Simulation summary

| formula | system | method | remark | result |
|---|---|---|---|---|
| amorphous In-Zn oxide (In:Zn = 1:2) | Zn atom (bonded to 4 O at 1.98 to 2.04 Å) (the lower in coupling of 2 such), defect-free, quenched sample 7 | r2SCAN with semicore states | such values missed their lab check; a learned potential made the glass | ⁶⁷Zn quadrupole coupling constant (C_Q) -15.1 MHz |
| H-covered Ru(0001) (θ = 1 ML, fcc sites) | N atom (in a molecule with no bond to the surface; bonded to 2 N) of intact adsorbed benzotriazole, at a coverage of 0.99/nm² | r2SCAN ΔSCF on r2SCAN+rVV10 geometries | its lab check passed, but had no case like this; a charge-transfer final state, so the main line may lie higher | N 1s BE (vs. EF, one-point calibration to experiment) 399.62 eV |
| GaN | tin-iron pair (Sn_Ga–Fe_Ga), M_tot = 5 μ_B at q = +1, M_tot = 4 μ_B at q = 0, metastable state at q = 0 | DD-r2SCAN | such values missed their lab check | luminescence band width at 0 K for capture of a hole by the defect with charge 0 0.47 eV |
| CHOH at Al-terminated ZrAl3(110) (D0₂₃ phase) | - | optB88-vdW//rev-vdW-DF2 | the same calculation in rev-vdW-DF2 missed its lab check | ΔEf (vs. CH4(g), H2O(g), H2(g)) 1.53 eV |